formula & symmetry & case & theory & Seebeck coefficient with 10¹⁹ electrons per cm³ at 900 K from the bands alone [μV/K] & conductivity mass with 10¹⁹ electrons per cm³ at 900 K [mₑ] & complexity factor with 10¹⁹ electrons per cm³ at 900 K & peak power factor with electrons at 900 K for 10 fs [μW/(cm K²)] & peak power factor with electrons at 900 K for 10 fs along the best axis [μW/(cm K²)] & ratio of the best axis's peak power factor with electrons at 900 K to the worst axis's at that doping \\
\hline
Ag$_{2}$InGaSe$_{4}$ & I$\bar{4}$, no. 82 & temperature: 900, bands: hse06, doping: 19 & Boltzmann transport at a constant relaxation time (r²SCAN's bands fitted to HSE06's, with spin-orbit coupling) & -182 & 0.16 & 0.7 & 6.4 & 6.5 & 1.0 \\
La$_{2}$ZnO$_{4}$ & Pnma, no. 62 & temperature: 900, bands: hse06, doping: 19 & Boltzmann transport at a constant relaxation time (r²SCAN's bands fitted to HSE06's, with spin-orbit coupling) & -369 & 0.68 & 0.8 & 13.5 & 14.2 & 1.1 \\
Y3CuSnSe7 & P63 & temperature: 900, bands: hse06, doping: 19 & Boltzmann transport at a constant relaxation time (r²SCAN's bands fitted to HSE06's, with spin-orbit coupling) & -444 & 0.72 & 1.8 & 27.9 & 69.4 & 9.6 \\
Li2SrSiO4 & P3121 & temperature: 900, bands: hse06, doping: 19 & Boltzmann transport at a constant relaxation time (r²SCAN's bands fitted to HSE06's, with spin-orbit coupling) & -382 & 0.70 & 0.9 & 15.7 & 16.5 & 1.2 \\